First-principles data

Q: What does PET-MAD-S 1.6 (machine-learned potential) give for a neutral Pt vacancy in RhPt2 [P-3m1] (under +1.5% of biaxial strain in the (0001) plane ({111} on the underlying cubic axes), 27-atom cell, Rh-rich)?
A: The E_f is 1.22 eV.

Task: estimate the SCAN result for the neutral point defect Se(i) in CdSeSnTe [No. 160] (relative to the pure elements, supercell of 28 atoms) (remark: doubtful: it includes the strain energy of another functional's geometry).
Answer: E_f 0.45 eV

Task: estimate the PBE+D3 result for a neutral Se-on-Ga antisite (site 2 of 2) in γ-GaSe [R3m] (28-atom cell, Se-rich) (remark: doubtful: it includes the strain energy of another functional's geometry).
Answer: E_f 1.59 eV

Task: estimate the PET-OMat-S (machine-learned potential) result for the neutral point defect Zn(i) in SSeZn2 [No. 156] (relative to the pure elements, supercell of 36 atoms).
Answer: E_f 2.56 eV

Q: What does MACE-MPA-0+D3(BJ) (machine-learned potential) give for a neutral P vacancy (next to 3 Ga and 1 P) in Ga2AlP3 [P-1] (24-atom cell, from the pure elements)?
A: The E_f is 2.19 eV.

Task: estimate the SevenNet-0+D3(BJ) (machine-learned potential) result for the neutral point defect V(S) (site 2 of 5) in Hf3S5Se [No. 156] (relative to the pure elements, supercell of 36 atoms).
Answer: E_f 3.38 eV

Q: What does r2SCAN+rVV10 give for the neutral point defect V(Fe) in FeI2 [No. 164] (24-atom supercell, I-rich conditions) (remark: doubtful: it includes the strain energy of another functional's geometry)?
A: The E_f is -1.33 eV.

Q: What does PET-OMAD-S (machine-learned potential) give for the neutral point defect V(Ge) (site 2 of 2) in CGe2Sn3 [No. 156] (relative to the pure elements, supercell of 24 atoms)?
A: The E_f is 0.77 eV.